Calculated properties

Crystal & Symmetry & Theory & Result \\
\hline
trigonal V2O2(CN2) & No. 164 & DFT (r2SCAN) & V-projected ⟨ω_ph⟩ 289 cm-1; C-projected ⟨ω_ph⟩ 857 cm-1; O-projected ⟨ω_ph⟩ 520 cm-1; N-projected ⟨ω_ph⟩ 572 cm-1 \\
orthorhombic Cs2Pt3Se4 & No. 69 & r2SCAN+rVV10 & Cs-projected ⟨ω_ph⟩ 57 cm-1; Pt-projected ⟨ω_ph⟩ 111 cm-1; Se-projected ⟨ω_ph⟩ 166 cm-1 \\
tetragonal Ba3InS4Cl & No. 140 & r2SCAN+rVV10 & Ba-projected ⟨ω_ph⟩ 83 cm-1; In-projected ⟨ω_ph⟩ 139 cm-1; S-projected ⟨ω_ph⟩ 199 cm-1; Cl-projected ⟨ω_ph⟩ 143 cm-1 \\
rhombohedral ZnAl10O16 & No. 160 & DFT (r2SCAN) & Zn-projected ⟨ω_ph⟩ 211 cm-1; Al-projected ⟨ω_ph⟩ 444 cm-1; O-projected ⟨ω_ph⟩ 532 cm-1 \\
orthorhombic In2GeS4 & No. 62 & DFT (r2SCAN) & In-projected ⟨ω_ph⟩ 116 cm-1; Ge-projected ⟨ω_ph⟩ 126 cm-1; S-projected ⟨ω_ph⟩ 234 cm-1 \\
La2ZnS4 & Pnma & r2SCAN+rVV10 & La-projected ⟨ω_ph⟩ 105 cm-1; Zn-projected ⟨ω_ph⟩ 142 cm-1; S-projected ⟨ω_ph⟩ 218 cm-1 \\
orthorhombic KN5 & No. 62 & DFT (r2SCAN) & K-projected ⟨ω_ph⟩ 115 cm-1; N-projected ⟨ω_ph⟩ 679 cm-1 \\
monoclinic RbHSO4 & No. 14 & DFT (r2SCAN) & Rb-projected ⟨ω_ph⟩ 74 cm-1; H-projected ⟨ω_ph⟩ 1635 cm-1; S-projected ⟨ω_ph⟩ 668 cm-1; O-projected ⟨ω_ph⟩ 489 cm-1 \\
orthorhombic Ca2Fe2O7 & No. 74 & r2SCAN+U & Ca-projected ⟨ω_ph⟩ 203 cm-1; Fe-projected ⟨ω_ph⟩ 300 cm-1; O-projected ⟨ω_ph⟩ 396 cm-1 \\
monoclinic BaSrPtO3 & No. 12 & DFT (r2SCAN) & Ba-projected ⟨ω_ph⟩ 110 cm-1; Sr-projected ⟨ω_ph⟩ 138 cm-1; Pt-projected ⟨ω_ph⟩ 144 cm-1; O-projected ⟨ω_ph⟩ 353 cm-1 \\
rhombohedral LaZnAsO & No. 166 & DFT (r2SCAN) & La-projected ⟨ω_ph⟩ 130 cm-1; Zn-projected ⟨ω_ph⟩ 138 cm-1; As-projected ⟨ω_ph⟩ 165 cm-1; O-projected ⟨ω_ph⟩ 329 cm-1 \\
orthorhombic Li2CdSiO4 & No. 62 & DFT (r2SCAN) & Li-projected ⟨ω_ph⟩ 436 cm-1; Cd-projected ⟨ω_ph⟩ 123 cm-1; Si-projected ⟨ω_ph⟩ 578 cm-1; O-projected ⟨ω_ph⟩ 479 cm-1 \\
VO2F & Cc & DFT (r2SCAN) & V-projected ⟨ω_ph⟩ 371 cm-1; O-projected ⟨ω_ph⟩ 450 cm-1; F-projected ⟨ω_ph⟩ 303 cm-1 \\
K3NpO4 & P2/c & DFT (r2SCAN) & K-projected ⟨ω_ph⟩ 137 cm-1; Np-projected ⟨ω_ph⟩ 142 cm-1; O-projected ⟨ω_ph⟩ 342 cm-1 \\
rhombohedral CdSnAsP & No. 160 & r2SCAN+rVV10 & Cd-projected ⟨ω_ph⟩ 99 cm-1; Sn-projected ⟨ω_ph⟩ 127 cm-1; As-projected ⟨ω_ph⟩ 157 cm-1; P-projected ⟨ω_ph⟩ 286 cm-1 \\
trigonal CuGaSe2 & No. 156 & DFT (r2SCAN) & Cu-projected ⟨ω_ph⟩ 124 cm-1; Ga-projected ⟨ω_ph⟩ 158 cm-1; Se-projected ⟨ω_ph⟩ 153 cm-1 \\
Ag2F5 & C2/m & DFT (r2SCAN) & Ag-projected ⟨ω_ph⟩ 172 cm-1; F-projected ⟨ω_ph⟩ 270 cm-1 \\
orthorhombic FrLaF4 & No. 62 & DFT (r2SCAN) & Fr-projected ⟨ω_ph⟩ 59 cm-1; La-projected ⟨ω_ph⟩ 141 cm-1; F-projected ⟨ω_ph⟩ 233 cm-1 \\
stannite Cu2MnSnSe4 & No. 121 & DFT (r2SCAN) & Cu-projected ⟨ω_ph⟩ 114 cm-1; Mn-projected ⟨ω_ph⟩ 157 cm-1; Sn-projected ⟨ω_ph⟩ 135 cm-1; Se-projected ⟨ω_ph⟩ 150 cm-1 \\
orthorhombic Ca3Ni2O7 & No. 36 & r2SCAN+U & phonon band center 326 cm-1; Debye characteristic temperature from the first moment of the phonon spectrum 626 K; largest frequency gap in the phonon band structure 22 cm-1; vibrational energy at 0 K 60.7 meV atom⁻¹; mass-specific isochoric heat capacity at 298 K 0.685 J/(g K) \\
Li2CrVO4 & C2/m & r2SCAN+U & Li-projected ⟨ω_ph⟩ 335 cm-1; Cr-projected ⟨ω_ph⟩ 316 cm-1; V-projected ⟨ω_ph⟩ 300 cm-1; O-projected ⟨ω_ph⟩ 451 cm-1 \\
orthorhombic Cs2BeTe2 & No. 72 & r2SCAN+rVV10 & Cs-projected ⟨ω_ph⟩ 56 cm-1; Be-projected ⟨ω_ph⟩ 363 cm-1; Te-projected ⟨ω_ph⟩ 87 cm-1 \\
orthorhombic DySBr & No. 59 & r2SCAN+rVV10 & Dy-projected ⟨ω_ph⟩ 108 cm-1; S-projected ⟨ω_ph⟩ 242 cm-1; Br-projected ⟨ω_ph⟩ 104 cm-1 \\
trigonal Ba3Cu2Zn2As4 & No. 164 & r2SCAN+rVV10 & Ba-projected ⟨ω_ph⟩ 91 cm-1; Cu-projected ⟨ω_ph⟩ 128 cm-1; Zn-projected ⟨ω_ph⟩ 125 cm-1; As-projected ⟨ω_ph⟩ 148 cm-1 \\
hexagonal YMg2Cu9 & No. 194 & DFT (r2SCAN) & Y-projected ⟨ω_ph⟩ 124 cm-1; Mg-projected ⟨ω_ph⟩ 208 cm-1; Cu-projected ⟨ω_ph⟩ 161 cm-1 \\
rhombohedral ordered In0.5Al0.5F3 & No. 148 & DFT (r2SCAN) & In-projected ⟨ω_ph⟩ 186 cm-1; Al-projected ⟨ω_ph⟩ 459 cm-1; F-projected ⟨ω_ph⟩ 328 cm-1 \\
monoclinic CoMnAsO6 & No. 15 & r2SCAN+U & Co-projected ⟨ω_ph⟩ 216 cm-1; Mn-projected ⟨ω_ph⟩ 357 cm-1; As-projected ⟨ω_ph⟩ 298 cm-1; O-projected ⟨ω_ph⟩ 499 cm-1 \\
monoclinic Ba2GeSe4 & No. 11 & r2SCAN+rVV10 & Ba-projected ⟨ω_ph⟩ 78 cm-1; Ge-projected ⟨ω_ph⟩ 208 cm-1; Se-projected ⟨ω_ph⟩ 125 cm-1 \\
cubic YCu7O12 & No. 204 & DFT (r2SCAN) & Y-projected ⟨ω_ph⟩ 144 cm-1; Cu-projected ⟨ω_ph⟩ 270 cm-1; O-projected ⟨ω_ph⟩ 450 cm-1 \\
NaEuCu2F8 & I422 & DFT (r2SCAN) & Na-projected ⟨ω_ph⟩ 180 cm-1; Eu-projected ⟨ω_ph⟩ 145 cm-1; Cu-projected ⟨ω_ph⟩ 216 cm-1; F-projected ⟨ω_ph⟩ 287 cm-1 \\
monoclinic Ba2CaCuCr2F14 & No. 15 & r2SCAN+U & Ba-projected ⟨ω_ph⟩ 94 cm-1; Ca-projected ⟨ω_ph⟩ 226 cm-1; Cu-projected ⟨ω_ph⟩ 212 cm-1; Cr-projected ⟨ω_ph⟩ 346 cm-1; F-projected ⟨ω_ph⟩ 293 cm-1 \\
monoclinic VO(SeO3) & No. 14 & r2SCAN+U & V-projected ⟨ω_ph⟩ 332 cm-1; Se-projected ⟨ω_ph⟩ 256 cm-1; O-projected ⟨ω_ph⟩ 446 cm-1 \\